First-principles data

Within r²SCAN+rVV10, the (100) surface plane of Ag1 Cu4 Zr1 (space group F-43m) is found to have a surface energy per unit area of 2.06 J m-2.
The (110) surface of Cd8Al8Sb7AsTe8 (space group P1) was studied in DFT-r2SCAN, where its surface energy per unit area equals 0.51 J m-2.
Within r²SCAN+rVV10, the (0001) surface plane of Ti2 Zr1 (space group P6/mmm) is found to have a surface energy per unit area of 2.30 J m-2.
The (001) surface plane of Ba4 C1 Ca1 Cu2 O9 (space group Amm2) was studied in r²SCAN+U+rVV10 (remark: may be polar), where its surface energy per unit area equals 0.98 J m-2.
The (110) surface plane of Li2 Si1 Te3 (space group Cc) was studied in DFT-r2SCAN, where its surface energy per unit area equals 0.25 J m-2.
The (110) surface plane of Cr1 Cu1 O6 Te1 (space group Pnn2) was studied in r²SCAN+U, where its surface energy per unit area equals 0.74 J m-2.
The (130) surface plane of B3 La1 O10 Sr4 (space group Cm) was studied in DFT-r2SCAN, where its surface energy per unit area equals 0.89 J m-2.
The (110) surface plane of Ca1 Gd1 Mg2 (space group P4/mmm) was studied in r²SCAN+rVV10, where its surface energy per unit area equals 0.85 J m-2.
The (10-4) surface plane of O9 V4 Zn2 (space group P-1) was studied in r²SCAN+U+rVV10, where its surface energy per unit area equals 1.27 J m-2.
The (11-21) surface plane of Al2 La1 Pt3 (space group P6/mmm) was studied in DFT-r2SCAN, where its surface energy per unit area equals 1.41 J m-2.
Within DFT-r2SCAN, the (20-25) surface of Hf2V3Co (space group R-3m) (no spin) is found to have a surface energy per unit area of 2.84 J m-2.
The (20-1) surface of GeMoO4 (space group C2/m) was studied in DFT-r2SCAN, where its surface energy per unit area equals 1.21 J m-2.
The (001) surface of MgZn7Te8O32 (space group C2) was studied in DFT-r2SCAN, where its surface energy per unit area equals 1.01 J m-2.
Within DFT-r2SCAN, the (010) surface plane of Al1 N3 Si1 Sr1 (space group Cc) is found to have a surface energy per unit area of 1.49 J m-2.
Within DFT-r2SCAN, the (100) surface plane of La8 O26 Si5 Sr2 Ti1 (space group P1) (remark: may be polar) is found to have a surface energy per unit area of 1.70 J m-2.
The (10-11) surface plane of Na1 P1 Sr1 (space group P-62m) was studied in DFT-r2SCAN (remark: may be polar), where its surface energy per unit area equals 0.72 J m-2.